Computed values

1. MgCdO2 [R-3m]: r2SCAN calculated energy band gap 2.1 eV
2. BaB2PbO6 [R-3], +1% biaxial strain in the (10-10) plane: PBEsol softest optical mode frequency at q = 0 (negative if unstable) 73.96 1/cm, orientationally averaged electronic relative permittivity ε_r,∞ 3.970, directionally averaged long-wavelength refractive index 1.992
3. tetragonal Co1 Mo4 Si1 [I422]: MACE-MPA-0 (machine-learned potential) softest optical mode frequency at q = 0 (negative if unstable) 95.49 1/cm
4. ZnSiSb2 [I-42d]: r2SCAN volumetric mass density 5.094 g/cc, average nearest-neighbor distance 2.605 Å, cell parameter a 6.064 Å, unit-cell parameter c 11.95 Å, average distance d_avg from Sb to the 4 nearest atoms 2.613 Å